Calculated properties

r²SCAN+U and HSE06 predicts that TiV3O8 (P1, No. 1) (remark: signs depend on the cell's orientation) has a piezoelectric charge coefficient d31 of -0.4 pC/N, a piezoelectric charge coefficient d32 of 0.2 pC/N, a piezoelectric charge coefficient d33 of 1.2 pC/N, a piezoelectric charge coefficient d34 of 0.3 pC/N, a piezoelectric charge coefficient d35 of 1.7 pC/N and a piezoelectric charge coefficient d36 of 1.2 pC/N.
r²SCAN+rVV10 predicts that Ca4Te2SeS (P2/m) has a mean vibrational wavenumber of the Ca sublattice of 171 cm-1, a mean vibrational wavenumber of the Te sublattice of 100 cm-1, a mean vibrational wavenumber of the Se sublattice of 126 cm-1 and a mean vibrational wavenumber of the S sublattice of 187 cm-1.
r2SCAN meta-GGA gives Al4SnS7 (Pmn21) a u_rms(S) along a at 298 K of 0.112 Å, a r.m.s. amplitude of vibration of sulfur parallel to the b axis at 298 K of 0.120 Å and a √⟨u_c²⟩ of S at 298 K of 0.116 Å.
r2SCAN meta-GGA predicts that WFeSi (F-43m) (remark: without LO-TO splitting) has a top zone-centre optical mode of 371 cm-1.
r2SCAN meta-GGA gives SrAlRuO6 (P312) (at 600 K) an intragrain lattice thermal conductivity along a for a grain size of 100 nm of 1.9 W m⁻¹ K⁻¹, a lattice thermal conductivity κ_L of an individual 100 nm crystallite along the b axis of 1.9 W m⁻¹ K⁻¹ and a c-axis κ_ph within one 100 nm crystallite of 1.1 W m⁻¹ K⁻¹.
r²SCAN and HSE06 gives Ho2CuGe4O12 (P-1, No. 2) a band center of the strongest IR absorption of 760 cm-1, an intensity of the strongest IR band of 2063 km/mol, an infrared intensity sum of 12035 km/mol and a highest polar LO phonon frequency of 908 cm-1.
r2SCAN meta-GGA predicts that SrCu2O2 (I41/amd, No. 141) has an average ion-clamped dielectric constant of 5.60, an average total dielectric constant (electronic + ionic) of 13.8, an average polar optical phonon (POP) energy of 30 meV and an average phonon energy ⟨ħω⟩ of 31 meV.
r2SCAN meta-GGA predicts that BiScTeO6 (P-31c, No. 163) has a Te–O nearest-neighbor distance of 1.93 Å, a Sc–O nearest-neighbor distance of 2.10 Å and a Bi–O nearest-neighbor distance of 2.39 Å.
HSE06 + spin-orbit coupling predicts that hole-type charge carriers in strontium hafnium oxide (P4/mbm, No. 127) has an absolute Seebeck coefficient S(T = 300 K) at doping level N = 1e+18 cm⁻³ of 648 μV/K, an absolute Seebeck coefficient S(T = 300 K) at doping level N = 1e+19 cm⁻³ of 451 μV/K, an absolute Seebeck coefficient S(T = 300 K) at doping level N = 1e+20 cm⁻³ of 259 μV/K and an absolute Seebeck coefficient S(T = 300 K) at doping level N = 1e+21 cm⁻³ of 109 μV/K.
r²SCAN+rVV10 gives Ca5GeBr12 (C2/m, No. 12) a gravimetric heat capacity at constant volume (298 K) of 0.352 J/(g K).
HSE06 + spin-orbit coupling predicts that hole-type charge carriers in BaSn2O3 (C2/c, No. 15) has an absolute Seebeck coefficient S(T = 600 K) at doping level N = 1e+18 cm⁻³ of 616 μV/K, an absolute Seebeck coefficient S(T = 600 K) at doping level N = 1e+19 cm⁻³ of 418 μV/K, an absolute Seebeck coefficient S(T = 600 K) at doping level N = 1e+20 cm⁻³ of 223 μV/K and an absolute Seebeck coefficient S(T = 600 K) at doping level N = 1e+21 cm⁻³ of 65 μV/K.
HSE06 + spin-orbit coupling gives electrons in 21R-SiC (R3m) an absolute Seebeck coefficient S(T = 300 K) at doping level N = 1e+18 cm⁻³ of -532 μV/K, an absolute Seebeck coefficient S(T = 300 K) at doping level N = 1e+19 cm⁻³ of -334 μV/K, an absolute Seebeck coefficient S(T = 300 K) at doping level N = 1e+20 cm⁻³ of -139 μV/K and an absolute Seebeck coefficient S(T = 300 K) at doping level N = 1e+21 cm⁻³ of -35 μV/K.
r2SCAN meta-GGA gives Ba2TbSbO6 (Fm-3m, No. 225) (remark: has imaginary modes; without LO-TO splitting) a top zone-centre optical mode of 764 cm-1.
r2SCAN meta-GGA gives AgMnCrS4 (Imma, No. 74) a u_rms(Ag) along a at 298 K of 0.104 Å, a r.m.s. amplitude of vibration of silver parallel to the b axis at 298 K of 0.114 Å, a √⟨u_c²⟩ of Ag at 298 K of 0.110 Å, a u_rms(Mn) along a at 298 K of 0.083 Å, a r.m.s. amplitude of vibration of manganese parallel to the b axis at 298 K of 0.086 Å and a √⟨u_c²⟩ of Mn at 298 K of 0.084 Å.
HSE06 + spin-orbit coupling gives hexagonal zirconium(II) oxide an undoped a-axis Seebeck coefficient at 300 K of -47 μV/K, an undoped a-axis Seebeck coefficient at 600 K of -69 μV/K, an undoped a-axis Seebeck coefficient at 900 K of -77 μV/K, a Seebeck coefficient along c at zero doping and T = 300 K of 148 μV/K, a Seebeck coefficient along c at zero doping and T = 600 K of 159 μV/K and a Seebeck coefficient along c at zero doping and T = 900 K of 155 μV/K.
HSE06 hybrid DFT gives BiGaO3 (Cm, No. 8) a high-frequency relative permittivity of 4.83, a refraction index of 2.20, a birefringence Δn of 0.197, a sub-bandgap reflectance of 0.140 and a high-frequency polarizability α_∞ of 8.72 Å³ per formula unit.
r2SCAN meta-GGA gives BaLa4Si3O13 (P63, No. 173) an ε_s of 20.
r²SCAN+U predicts that NiTaO4 (I41md, No. 109) (evaluated at temperature T = 600 K) has a size of cubic forces relative to harmonic forces in per cent for classical thermal motion of 22, a percentage of the inverse lifetime of heat-carrying phonons due to four-phonon collisions of 11 and a percentage of lattice thermal conductivity from wave-like tunnelling of 15.
r2SCAN meta-GGA predicts that α-gallium oxide hydroxide has an avg. on-site spring constant k of Ga of 289 N/m, an avg. on-site spring constant k of O of 319 N/m and an avg. on-site spring constant k of H of 222 N/m.
r²SCAN+rVV10 and r²SCAN gives Ag2AsPSe4 (P1, No. 1) an electron Fröhlich coupling constant of 0.401, a polaronic binding energy of a conduction electron of 7.8 meV, an electron polaron effective mass of 0.50 m_e and an averaged LO-phonon energy E_LO of 20 meV.
r2SCAN meta-GGA predicts that Na2MgSiO4 (Pna21, No. 33) has a u_rms(Na) along a at 298 K of 0.125 Å, a r.m.s. amplitude of vibration of sodium parallel to the b axis at 298 K of 0.148 Å, a √⟨u_c²⟩ of Na at 298 K of 0.103 Å, a u_rms(Mg) along a at 298 K of 0.087 Å, a r.m.s. amplitude of vibration of magnesium parallel to the b axis at 298 K of 0.088 Å and a √⟨u_c²⟩ of Mg at 298 K of 0.082 Å.
r2SCAN meta-GGA gives Ca2LaAgF8 (I4/mmm) an avg. on-site spring constant k of Ag of 62 N/m, an avg. on-site spring constant k of Ca of 121 N/m, an avg. on-site spring constant k of La of 231 N/m and an avg. on-site spring constant k of F of 80 N/m.
r2SCAN meta-GGA gives half-Heusler TiNiSn (F-43m) a high-frequency relative permittivity of 21.4, an ε_0 − ε_∞ of 7.08, a refraction index of 4.63, a birefringence Δn of 0.000, a sub-bandgap reflectance of 0.416 and a high-frequency polarizability α_∞ of 10.7 Å³ per formula unit.
HSE06 + spin-orbit coupling predicts that hole-type charge carriers in CaMg2Sb2 (P-3m1, No. 164) has an absolute Seebeck coefficient S(T = 600 K) at doping level N = 1e+18 cm⁻³ of 475 μV/K, an absolute Seebeck coefficient S(T = 600 K) at doping level N = 1e+19 cm⁻³ of 285 μV/K and an absolute Seebeck coefficient S(T = 600 K) at doping level N = 1e+20 cm⁻³ of 133 μV/K.
r2SCAN meta-GGA predicts that La2SF4 (R-3m) has a volume of 16 Å^3/atom.
r²SCAN + spin-orbit coupling gives hole-type charge carriers in rocksalt erbium monoantimonide (remark: The undoped crystal's own electrons and holes change the coefficient by 10 μV/K or more up to 10²¹ per cm³ at 300 K, up to 10²¹ at 600 K and up to 10²¹ at 900 K, and the second set's often at heavier doping and lower temperature too. Those values, of which some even have their sign reversed, hang on the overlap, and on giving electrons and holes the same relaxation time. r2SCAN can close a real gap. In the DFT code and without spin-orbit coupling, HSE06 gives these bands no gap) an absolute Seebeck coefficient S(T = 900 K) at doping level N = 1e+18 cm⁻³ of -18 μV/K, an absolute Seebeck coefficient S(T = 900 K) at doping level N = 1e+19 cm⁻³ of -18 μV/K, an absolute Seebeck coefficient S(T = 900 K) at doping level N = 1e+20 cm⁻³ of -16 μV/K and an absolute Seebeck coefficient S(T = 900 K) at doping level N = 1e+21 cm⁻³ of 8 μV/K.
r2SCAN meta-GGA predicts that Pd2F5 (C2/c) has a net spin moment of 0.0 Bohr magnetons per atom.
r2SCAN meta-GGA predicts that Ba2As6O11 (P1, No. 1) has a highest linear electro-optical (Pockels) coefficient of 7.51 pm/V, a maximum electro-optic figure of merit n³r of 49.9 pm/V and a largest n³r divided by the dielectric constant along the field of 4.01 pm/V.
HSE06 + spin-orbit coupling gives holes in Ag2SnTe2S (Cmc21) an absolute Seebeck coefficient S(T = 600 K) at doping level N = 1e+18 cm⁻³ of 398 μV/K, an absolute Seebeck coefficient S(T = 600 K) at doping level N = 1e+19 cm⁻³ of 454 μV/K, an absolute Seebeck coefficient S(T = 600 K) at doping level N = 1e+20 cm⁻³ of 259 μV/K and an absolute Seebeck coefficient S(T = 600 K) at doping level N = 1e+21 cm⁻³ of 77 μV/K.
r²SCAN and r²SCAN+rVV10 predicts that ZrGeTe4 (Cmc21) has a high-frequency relative permittivity of 13.5, an ε_0 − ε_∞ of 3.18, a refraction index of 3.67, a birefringence Δn of 0.785, a sub-bandgap reflectance of 0.327 and a high-frequency polarizability α_∞ of 34.6 Å³ per formula unit.
r2SCAN meta-GGA gives wurtzite boron nitride (evaluated at temperature T = 300 K) a frequency ω at which the normalized cumulative κ_L of 100 nm grains reaches 50% of 512 cm-1 and a frequency ω at which the normalized cumulative κ_L of 100 nm grains reaches 90% of 755 cm-1.
r²SCAN and r²SCAN+rVV10 gives In5P3S3 (Pmm2, No. 25) (remark: signs depend on the cell's orientation) a r51 (electronic contribution) of -2.99 pm/V, a r13 (electronic contribution) of -2.90 pm/V, a r23 (electronic contribution) of 2.55 pm/V, a r42 (electronic contribution) of 2.52 pm/V and a r33 (electronic contribution) of -0.47 pm/V.